crystal & system & method & remark & result \\
\hline
wet-etch step in which H3PO4 in water breaks the Si-N bond of the SiCN cluster model Si(CH3)(OH)2-NHSiH3 & 3 further explicit waters, etchant at 1 mol/L, associative path & LC-ωPBE-D3(BJ)/SMD//B3LYP-D4 & this method missed its lab check; the change with temperature is unreliable; ωB97M-V's Si-N barriers are far below those from measured etch rates & per-bond log10 TST rate (rate in s⁻¹) for 1 M etchant at T = 80 °C 4.4; per-bond log10 TST rate (rate in s⁻¹) for 1 M etchant at T = 160 °C 3.9 \\
HF pathway for Si–O cleavage of the SiO_xN_y model cluster Si(NH2)2(OH)-OSiH3 in water & 3 further explicit waters, etchant at 1 mol/L, associative path & DLPNO-CCSD(T)/CBS//B3LYP-D4 plus ωB97M-V/SMD solvation & this method missed its lab check; the change with temperature is unreliable; probably overstates the barrier, as another protonated group would leave first & per-bond log10 TST rate (rate in s⁻¹) for 1 M etchant at T = 80 °C 1.1 \\
Ge cluster model Ge(GeH3)2(OH)-GeH3 undergoing Ge-Ge oxidation by peroxyacetic acid in water & 3 further explicit waters, etchant at 1 mol/L, one-step oxidation & ωB97M-V/C-PCM//B3LYP-D4 & this method missed its lab check; the change with temperature is unreliable; B3LYP-D4 and ωB97M-V disagree, so the saddle may be misplaced; probably too high, as this functional overestimates saddles with a long O-O bond; ωB97M-V's barriers for Ge and SiGe are far above those from measured etch rates & per-bond log10 TST rate (rate in s⁻¹) for 1 M etchant at T = 80 °C -8.7 \\
the aqueous cleavage of the Si-O bond of Si(OH)2-O in the ring Si(OH)2O(SiH2O)4 (a cluster model of SiO2) by OH⁻ & 3 further explicit waters, etchant at 1 mol/L, associative path & r²SCAN-D4/SMD//B3LYP-D4 & this method missed its lab check; the change with temperature is unreliable & per-bond log10 TST rate (rate in s⁻¹) for 1 M etchant at T = 80 °C 3.4 \\
aqueous cleavage of the Hf-O bond of Hf(OH)3-OSi(OH)3 (a cluster model of a silicate of Hf) by water & 3 further explicit waters, in pure water, hydrolysis & LC-ωPBE-D3(BJ)/SMD//B3LYP-D4 & this method missed its lab check; the change with temperature is unreliable; the metal has fewer neighbors than in many solids, so may react far more easily than its film; the metal may hold too few waters; ωB97M-V's barriers on metals are below measured ones; forms with a further bridge, which can be much lower, were left out & lg(k/s⁻¹) per bond from Eyring theory in pure H2O at 80 °C 5.4; lg(k/s⁻¹) per bond from Eyring theory in pure H2O at 160 °C 6.6 \\
oxidation of the silicon model compound Si(SiH3)3–H at the Si–H bond with HO2⁻ in water & 3 further explicit waters, etchant at 1 mol/L, multistep oxidation & r²SCAN-D4/SMD//B3LYP-D4 & this method missed its lab check; the change with temperature is unreliable & per-bond log10 TST rate (rate in s⁻¹) for 1 M etchant at T = 80 °C 4.8 \\
Si(OH)3-H + H2O2 reaction (Si–H oxidation, aqueous) & 3 further explicit waters, etchant at 1 mol/L, multistep oxidation & PBE0-D3(BJ)/SMD//B3LYP-D4 & this method missed its lab check; the change with temperature is unreliable & per-bond log10 TST rate (rate in s⁻¹) for 1 M etchant at T = 80 °C -4.3 \\
cleavage by F⁻ in water of the Si–N bond of a corner Si(NH2)-NH unit in the silicon nitride cage cluster Si4(NH)6 with its remaining corners capped by H & 3 further explicit waters, etchant at 1 mol/L, associative path & PBE0-D3(BJ)/SMD//B3LYP-D4 & this method missed its lab check; the change with temperature is unreliable; ωB97M-V's Si-N barriers are far below those from measured etch rates & per-bond log10 TST rate (rate in s⁻¹) for 1 M etchant at T = 80 °C 2.9 \\